DFT results

europium sesquioxide (P-3m1), in the Lu2O3 lattice by r2SCAN => net magnetic moment μ 2.40 μB per atom
CoNi5Al (I4mm) by PBEsol => net magnetic moment μ 0.53 μB per atom
TiMnCoGa (F-43m), -0.8% biaxial strain in the (001) plane by PBEsol => net magnetic moment μ 0.23 μB per atom
Fe3Rh5 (P4/mmm) by PBEsol => net magnetic moment μ 0.85 μB per atom
Ni3Fe3Cu2 (Cmmm) by HSE06 => net magnetic moment μ 1.50 μB per atom
Co3Al2Si (P4/mmm), spins alternating (110) planes by mBEEF => net magnetic moment μ 0.00 μB per atom
Co2Cu2Ni (P-1) by HSE06 => net magnetic moment μ 0.91 μB per atom
Tl4MnSnF12 (R-3m), +1% (0001) biaxial strain by r2SCAN => net magnetic moment μ 0.17 μB per atom
Cu2NiO2 (C2/c), ++−− spin pattern by PBEsol => net magnetic moment μ 0.00 μB per atom
Mn3Ge (P6_3/mmc), +2.4% [1-100] uniaxial strain, lateral dimensions fixed by EV93 => net magnetic moment μ 1.25 μB per atom [measured: unstrained Mn3Ge (D0_22, I4/mmm): saturation moment per atom 0.23 μB (298 K, composition Mn3.4Ge)]
NiWO4 (P2/c), spins up-down-up-down by r2SCAN => net magnetic moment μ 0.00 μB per atom
Co7Au (Fm-3m) by r2SCAN => net magnetic moment μ 1.64 μB per atom
ordered Ba0.5Sr0.5Fe2O4 (P-31m) by PBEsol (remark: not the ground state) => net magnetic moment μ 1.41 μB per atom
MnFe2Ni5 (Cmmm) by SCAN => net magnetic moment μ 1.59 μB per atom
CrAsSiO (Pmmn), ++−− spin pattern by PBEsol+SOC => net magnetic moment μ 0.00 μB per atom
MnCo2Mg3 (P4/mmm) by WC => net magnetic moment μ 1.01 μB per atom
Ti4CoCu8Al3 (P4/mmm), at 8 GPa by optB88-vdW => net magnetic moment μ 0.21 μB per atom
MnRuZnGa (F-43m), ++−− spin pattern by r2SCAN => net magnetic moment μ 0.00 μB per atom
MoCu3Co2 (P-6m2) by PBEsol => net magnetic moment μ 0.54 μB per atom
manganese(II) selenide (P6_3/mmc), 90° spin spiral by HISS => net magnetic moment μ 0.00 μB per atom
Y2Mn3RuSi4 (P-4m2) by LDA => net magnetic moment μ 0.56 μB per atom
FeNi2Co2Pt4 (Cm) by r2SCAN => net magnetic moment μ 1.13 μB per atom
FePt3Ni2 (P-1), ordered C2/m structure by r2SCAN => net magnetic moment μ 0.97 μB per atom
CeCoSb2 (P4/nmm) by MS1 => net magnetic moment μ 0.37 μB per atom